Simulation summary

At the r²SCAN+rVV10 level, Sb(0001) on TiAl-ended Ti3AlC(001) (antiperovskite structure) shows a spacing of 2.26 Å. At the r²SCAN+rVV10 level, Rh(001) on InTaO4(−111) (wolframite structure) shows a spacing of 1.64 Å. According to r²SCAN+rVV10, RuAl(110) on TaN-ended Ta2N(−12−11) (ε-Fe2N structure) has a spacing of 2.12 Å. At the r²SCAN+rVV10 level, spinel-structured ZnGa$_{2}$O$_{4}$(001) covered by Cr(110) shows a spacing of 1.27 Å. At the r²SCAN+rVV10 level, fluorite-structured ThO$_{2}$(110) covered by CuZn(110) shows a spacing of 2.69 Å. At the r²SCAN+rVV10 level, fluorite-structured BaF$_{2}$(110) covered by Pt(111) shows a spacing of 2.22 Å. According to r²SCAN+rVV10, sinoite-structured Si$_{2}$N$_{2}$O(010) covered by Co(0001) has a spacing of 1.57 Å. At the r²SCAN+rVV10 level, Zr(0001) on LaInO3(010) (orthorhombic perovskite structure) (remark: the interface didn't stay intact) shows a spacing of 0.66 Å. According to r²SCAN+rVV10, BaO-terminated cubic perovskite-structured BaZrO$_{3}$(001) covered by TiAl(101) has a spacing of 2.69 Å. At the r²SCAN+rVV10 level, BaO-terminated cubic perovskite-structured BaSnO$_{3}$(001) covered by CuAu(101) shows a spacing of 2.64 Å. According to r²SCAN+rVV10, orthorhombic perovskite-structured LaInO$_{3}$(100) covered by Cu$_{3}$Au(111) has a spacing of 2.05 Å. At the r²SCAN+rVV10 level, Os(0001) on LaScO3(100) (orthorhombic perovskite structure) shows a spacing of 2.03 Å. According to r²SCAN+rVV10, rutile-structured ZnF$_{2}$(100) covered by Co(0001) (remark: the interface didn't stay intact) has a spacing of 1.53 Å. At the r²SCAN+rVV10 level, Ga$_{2}$O$_{3}$(100) (β-gallia type) covered by Ti(0001) (remark: the interface didn't stay intact) shows a spacing of 0.78 Å. According to r²SCAN+rVV10, FeSi-structured CoSi(001) covered by Nb(110) has a spacing of 1.95 Å. According to r²SCAN+rVV10, BaO-terminated cubic perovskite-structured BaZrO$_{3}$(001) covered by Au(001) has a spacing of 2.67 Å. According to r²SCAN+rVV10, La-terminated X1 oxyorthosilicate-structured La$_{2}$SiO$_{5}$(010) covered by Sb(0001) has a spacing of 2.51 Å. According to r²SCAN+rVV10, C(0001) (graphite type) covered by Co(0001) has a spacing of 3.30 Å. According to r²SCAN+rVV10, Al$_{2}$O$_{3}$(01−12) (corundum type) covered by Tl(0001) has a spacing of 2.65 Å. According to r²SCAN+rVV10, Nb(110) on Ti-ended PbTiO3(100) (tetragonal perovskite structure) has a spacing of 1.69 Å. According to r²SCAN+rVV10, fluorite-structured BaF$_{2}$(111) covered by Y(0001) has a spacing of 2.10 Å. At the r²SCAN+rVV10 level, lithium niobate-structured LiNbO$_{3}$(11−20) covered by Pt$_{3}$Sn(111) shows a spacing of 2.06 Å. According to r²SCAN+rVV10, NiAl(110) on Hf-ended SrHfO3(010) (orthorhombic perovskite structure) has a spacing of 2.21 Å. According to r²SCAN+rVV10, orthorhombic perovskite-structured LaGaO$_{3}$(120) covered by Al(111) has a spacing of 1.70 Å. At the r²SCAN+rVV10 level, β-YF3-structured YF$_{3}$(111) covered by Nb(110) shows a spacing of 2.06 Å. At the r²SCAN+rVV10 level, Ti-terminated tetragonal perovskite-structured PbTiO$_{3}$(100) covered by Pb(001) shows a spacing of 2.74 Å. According to r²SCAN+rVV10, Mo(110) on YF3(010) (β-YF3 structure) has a spacing of 2.24 Å. At the r²SCAN+rVV10 level, Rh(111) on WB(112) (α-MoB structure) shows a spacing of 1.68 Å. According to r²SCAN+rVV10, Sr-terminated orthorhombic perovskite-structured SrZrO$_{3}$(101) covered by Mo(110) has a spacing of 2.42 Å. According to r²SCAN+rVV10, orthorhombic perovskite-structured CaSnO$_{3}$(001) covered by Bi(0001) has a spacing of 2.36 Å. At the r²SCAN+rVV10 level, SiO$_{2}$(111) (α-cristobalite type) covered by Ir(001) shows a spacing of 1.83 Å. According to r²SCAN+rVV10, scheelite-structured CaWO$_{4}$(001) covered by Zr(0001) has a spacing of 1.37 Å.